Simulation summary

formula, space group, case, functional, E_strain [meV atom⁻¹], shear stress [GPa]
C2H6Hg, P21/c, +2.25% shear strain between [001] and [010], r2SCAN+D3(BJ), 0.104, 0.143